1. antiperovskite Ca₃NBi (Pm3̄m, no. 221): PBE+D3 (remark: without LO-TO splitting) maximum zone-center phonon frequency (no LO-TO splitting) 300 cm-1
2. MoTiS₅ (Pmn2₁, no. 31): TPSS (remark: doubtful: the cell's symmetry or starting geometry may have kept it from a lower structure) density of electronic states g(E) within roughly 0.4 eV on either side of the Fermi level 0.428 states/eV per atom
3. BiRuO3 (R3c), +1.2% uniaxial strain along [0001]: MACE-MPA-0 (machine-learned potential) strain energy 0.396 meV/atom, longitudinal stress in uniaxial tension (+) or compression (−) 0.825 GPa
4. Lu₂CuNaO₄ (I4̄m2, no. 119): GGA-PBEsol (remark: doubtful) lattice parameter c 10.30 Å
5. MgSn5O6 (P4mm), +3% biaxial strain in the (001) plane, other dimensions held: rev-vdW-DF2 average nearest-neighbor distance ⟨d_NN⟩ 2.214 Å, smallest first-neighbour distance of oxygen 2.022 Å, longest O–X distance (X = first-shell neighbor) 2.294 Å
6. CdZnO2 (P3m1): WC (remark: without LO-TO splitting) maximum zone-center phonon frequency (no LO-TO splitting) 555 cm-1
7. Ga₃SeS₂ (C2/m, no. 12), (010) in-plane biaxial strain of +1.6%, no out-of-plane cell relaxation: PBE+D3(BJ) electron effective mass m* 0.17 m0
8. MnMo (Cmmm, no. 65), -0.5% uniaxial strain parallel to [100]: PW91 net magnetization 0.65 μ_B/atom